Computed values

compound & case & theory & remark & result \\
\hline
hydroxylated low-cristobalite SiO2(101) with 4.9 non-geminal silanols per nm² & etch step (*CH2)(*O)2SiF + HF(g) + H2O(g) → (*O)2SiF2 + *CH3 + H2O(g) (HF breaking the Si-C back bond, with H2O as the proton's relay; CH2 in place of one of the site's O neighbours), 1.63 nm² supercell & RPBE//r²SCAN+rVV10 & not checked against measurements & ΔEco-ads of the two molecules prior to reaction (negative means binding) -0.76 eV; reaction energy ΔE = E(separated products) − E(separated reactants) 0.19 eV; lowest reaction energy found among the sites, separated reactants to separated products 0.18 eV; energy of the adsorbed product state with respect to the separated reactants 0.02 eV; energy to desorb the gaseous product 0.17 eV \\
Si(111) with one H on each top Si atom & etch step (*Si)SiF3 + HF(g) + HF(g) → *SiH + HF(g) + SiF4(g) (HF breaking the last Si-Si back bond, with a second HF as the proton's relay; once the site has reacted with 2 HF), 1.15 nm² supercell & HSE06-D3(BJ)//r²SCAN+rVV10 & not checked against measurements & ΔEco-ads of the two molecules prior to reaction (negative means binding) -0.60 eV; reaction energy ΔE = E(separated products) − E(separated reactants) -1.55 eV; energy of the adsorbed product state with respect to the separated reactants -2.04 eV; desorption energy (E_des) of both product molecules 0.49 eV \\
β-Si3N4(0001) with NH2 and NH coverages of 6.0 and 6.0 nm⁻² & etch step (*N)2(*NH)SiBr + HF(g) + H2O(g) → (*N)2SiBrF···*NH2 + H2O(g) (HF adding across the Si-N back bond (to *NH), with H2O as the proton's relay), cell area 1.50 nm² & rev-vdW-DF2//r²SCAN+rVV10 & not checked against measurements & pre-reaction coadsorption energy of the two molecules (negative values indicate binding) -1.12 eV \\